At the level of a collision-limit estimate on ωB97M(2)//PBE0-D3(BJ), the gas-phase reaction Y(Me-amd)3 → Y(Me-amd)2 + Me-amd (Me-amd: N,N'-dimethylacetamidinato) (remark: not checked against measurements) shows a log10 k∞ (s⁻¹), upper bound, 200 °C of -32.5, a log10 k∞ (s⁻¹), upper bound, 300 °C of -23.2 and a log10 k∞ (s⁻¹), upper bound, 400 °C of -16.7.